Computed values

| Crystal | Symmetry | Case | Theory | Remark | Result |
|---|---|---|---|---|---|
| Fe2PtMnNi4 | P4/mmm | - | LDA | - | orbital moment of the most magnetic element 0.016 μB; Poisson's ratio (Hill average) 0.285; longitudinal speed of sound in a polycrystal 5.583 km/s; transverse speed of sound in a polycrystal 3.063 km/s; elastic Debye temperature 457.6 K |
| Fe2PtAlC | No. 123 | cell parameters taken from Fe2NiAlC | r2SCAN | doubtful | orbital moment of the most magnetic element 0.013 μB |
| ZnMnF6 | No. 149 | - | PBEsol | doubtful: the differences between the cells may be largely numerical noise or rounding | orbital moment of the most magnetic element -0.025 μB |
| Mn2InGa | P4/mmm | - | PBEsol | - | orbital moment of the most magnetic element 0.018 μB |
| Rh2CoGe | No. 139 | cell parameters taken from Rh2CoSn | PBEsol | - | orbital moment of the most magnetic element 0.130 μB |
| MnAgCuAl | No. 216 | +2% biaxial strain parallel to (001), zero out-of-plane strain | PBEsol | - | orbital moment of the most magnetic element 0.003 μB; energy relative to the unstrained cell 8.104 meV/atom; mean in-plane stress, positive in tension 4.633 GPa |
| Mn2RuGa | No. 123 | cell parameters taken from Mn2FeGa | PBEsol | - | orbital moment of the most magnetic element 0.035 μB |
| Cr3Ge | Fm-3m | -0.5% biaxial strain in the (111) plane | PBEsol | - | orbital moment of the most magnetic element 0.002 μB; energy relative to the unstrained cell 0.747 meV/atom; mean in-plane stress, positive in tension -1.710 GPa |
| FeIrPt6 | No. 139 | - | PBEsol | doubtful | orbital moment of the most magnetic element 0.075 μB |
| Fe2CoAlC | No. 123 | at 1.5 GPa | r2SCAN | doubtful | orbital moment of the most magnetic element 0.035 μB |
| L21 Co2FeAl | - | (110)-plane biaxial strain: +0.8% | PBEsol | - | orbital moment of the most magnetic element 0.050 μB; energy relative to the unstrained cell 1.755 meV/atom; mean in-plane stress, positive in tension 3.310 GPa |
| Mn2CoGe | No. 123 | +3% biaxial strain parallel to (001), zero out-of-plane strain | rVV10 | - | orbital moment of the most magnetic element 0.018 μB; energy relative to the unstrained cell 25.31 meV/atom; mean in-plane stress, positive in tension 9.836 GPa |
| HfTiCoSi2 | No. 119 | - | r2SCAN | doubtful | orbital moment of the most magnetic element 0.068 μB |
| CaCrIrGe2 | No. 119 | - | LDA | - | orbital moment of the most magnetic element 0.090 μB; Poisson's ratio (Hill average) 0.304; longitudinal speed of sound in a polycrystal 4.761 km/s; transverse speed of sound in a polycrystal 2.525 km/s; elastic Debye temperature 326.9 K |
| MoMnIrGe | No. 216 | uniaxially strained by -2% along [001] | PBEsol | doubtful | orbital moment of the most magnetic element 0.057 μB; energy relative to the unstrained cell 3.842 meV/atom; uniaxial stress, positive in tension -4.459 GPa |
| TiOsFeAl | No. 216 | - | LDA | - | orbital moment of the most magnetic element 0.055 μB |
| HfFe4Al8 | No. 139 | - | r2SCAN | doubtful | orbital moment of the most magnetic element 0.050 μB |
| VFeRhPt | Pmmm | - | PBEsol | doubtful | orbital moment of the most magnetic element 0.056 μB |
| TiTa2Fe3 | No. 123 | - | LDA | - | orbital moment of the most magnetic element 0.021 μB; Poisson's ratio (Hill average) 0.366; longitudinal speed of sound in a polycrystal 5.257 km/s; transverse speed of sound in a polycrystal 2.415 km/s; elastic Debye temperature 344.6 K |
| Mn2FeGa | No. 123 | - | LDA | - | orbital moment of the most magnetic element 0.052 μB |
| TiFe2Al | No. 123 | - | BEEF-vdW | - | orbital moment of the most magnetic element 0.024 μB |
| FeCo2Ge | No. 123 | (001)-plane biaxial strain: +0.8% | PBEsol | - | orbital moment of the most magnetic element 0.069 μB; energy relative to the unstrained cell 0.311 meV/atom; mean in-plane stress, positive in tension 1.180 GPa |
| alpha-iron | - | uniaxial strain ∥ [111]: -2.4%, transverse dimensions constant | LDA | - | orbital moment of the most magnetic element 0.054 μB; energy relative to the unstrained cell 10.49 meV/atom; uniaxial stress, positive in tension -12.98 GPa |
| triiron aluminide | No. 225 | (111)-plane biaxial strain: -1% | r2SCAN | doubtful | orbital moment of the most magnetic element 0.051 μB; energy relative to the unstrained cell 2.160 meV/atom; mean in-plane stress, positive in tension -3.093 GPa |